Calculated properties

## Sr3Pd3Si (P-1), neutral Si vacancy, 28-atom cell
r2SCAN meta-GGA results
remark: doubtful: the average over energy may be far from the value at the Fermi level itself, and can even change the other way
DOS within ~0.4 eV of EF: 0.443 states/eV per atom

## TiFe2Al (P4/mmm)
r2SCAN meta-GGA results
DOS within ~0.4 eV of EF: 0.639 states/eV per atom
spin polarisation of the electronic states near the Fermi level: -70.40 %
maximum atom-resolved spin moment: 0.759 Bohr magnetons

## RuNi3Si8 (Fmmm), In substituting for Si, 1 in 16
optB88-vdW results
DOS within ~0.4 eV of EF: 0.269 states/eV per atom

## La₂ScPdO₆ (C2/m, monoclinic), neutral Hᵢ, calculated in a cell of 30 atoms
r2SCAN+rVV10 results
remark: doubtful: the average over energy may be far from the value at the Fermi level itself, and can even change the other way
DOS within ~0.4 eV of EF: 0.166 states/eV per atom

## Sc₄Ga₃Ge (Pmm2, orthorhombic)
DFT-LDA results
DOS within ~0.4 eV of EF: 0.740 states/eV per atom

## Au2GaSn2 (Cmc21), In substituting for Ga, 1 in 6
GGA-PBEsol results
DOS within ~0.4 eV of EF: 0.293 states/eV per atom

## LaNiO₃ (R-3c, rhombohedral), Rh_Ni, 25% Rh doping
HSE06 hybrid DFT results
DOS within ~0.4 eV of EF: 0.001 states/eV per atom
M_tot per cell: 5 Bohr magnetons
maximum atom-resolved spin moment: 1.678 Bohr magnetons

## MnNi₆Zn (P4/mmm, tetragonal), In_Zn, site fraction 1/4
r2SCAN meta-GGA results
DOS within ~0.4 eV of EF: 0.696 states/eV per atom
spin polarisation of the electronic states near the Fermi level: -41.93 %
M_tot per cell: 26.48 Bohr magnetons
maximum atom-resolved spin moment: 3.620 Bohr magnetons

## ZrNbSn2Te4Se4 (Pm)
rev-vdW-DF2 results
DOS within ~0.4 eV of EF: 0.445 states/eV per atom
alloy formation enthalpy from the Pm parent compounds ZrNbSn₂Te₈ and ZrNbSn₂Se₈: -2.394 meV/atom

## SbTe₅ (P2/m, monoclinic)
r2SCAN+SOC results
DOS within ~0.4 eV of EF: 0.412 states/eV per atom

## Sc₅Si₃ (P6₃/mcm, hexagonal), Sn_Sc (15-fold site), site fraction 1/20
r2SCAN+SOC results
DOS within ~0.4 eV of EF: 0.581 states/eV per atom

## TiAlV₂C₄ (P-1, triclinic), neutral Vac_V, calculated in a cell of 32 atoms
mTASK results
DOS within ~0.4 eV of EF: 0.231 states/eV per atom

## Sr₂PdNiAs₄ (Pm, monoclinic), Cd_Pd, site fraction 1/4
MS-PBEl results
remark: doubtful: the average over energy may be far from the value at the Fermi level itself, and can even change the other way
DOS within ~0.4 eV of EF: 0.398 states/eV per atom

## Ca3Ir4Si4 (I-42m), Co substituting for Ir, 1 in 12
GGA-PBEsol results
DOS within ~0.4 eV of EF: 0.402 states/eV per atom

## Ge₂BiInTe₅ (P3m1, trigonal), Si_In, site fraction 1/4
HSE06 hybrid DFT results
DOS within ~0.4 eV of EF: 0.168 states/eV per atom

## Y₄IrIn (F-43m, cubic), Ag_Ir, site fraction 1/4
HSE06 hybrid DFT results
DOS within ~0.4 eV of EF: 0.652 states/eV per atom

## FeSi-type PtAl, Co_Al, site fraction 1/16
HSE06 hybrid DFT results
DOS within ~0.4 eV of EF: 0.232 states/eV per atom
spin polarisation of the electronic states near the Fermi level: 11.07 %
M_tot per cell: 2.391 Bohr magnetons
maximum atom-resolved spin moment: 2.526 Bohr magnetons

## IrPt₄Ni₇ (P-3m1, trigonal)
GGA-PBEsol results
DOS within ~0.4 eV of EF: 1.481 states/eV per atom
spin polarisation of the electronic states near the Fermi level: -41.81 %
Hill shear modulus: 115.3 GPa
Hill-averaged Young's modulus: 300.6 GPa
elastic stiffness coefficient c11: 451.5 GPa
elastic stiffness coefficient c12: 189.8 GPa

## Co₂ZnSi (Fm-3m, cubic), Ni_Si, site fraction 1/8
GGA-PBEsol results
remark: doubtful: the average over energy may be far from the value at the Fermi level itself, and can even change the other way
DOS within ~0.4 eV of EF: 0.633 states/eV per atom

## Ta2InSe2S2 (Cm), neutral Se-on-In antisite, 35-atom cell
r2SCAN+SOC results
DOS within ~0.4 eV of EF: 0.413 states/eV per atom

## BaSrPdAl (R3m, rhombohedral), In_Al, site fraction 1/7
r2SCAN meta-GGA results
DOS within ~0.4 eV of EF: 0.858 states/eV per atom

## TiAuAl₂ (P4/mmm, tetragonal)
AM05+SOC results
DOS within ~0.4 eV of EF: 0.484 states/eV per atom

## iron tetraboride (Pnnm, orthorhombic)
DFT-LDA results
DOS within ~0.4 eV of EF: 0.364 states/eV per atom

## MoSi2-type Ti₂Pd, Ag_Ti, site fraction 1/18
GGA-PBEsol results
DOS within ~0.4 eV of EF: 0.901 states/eV per atom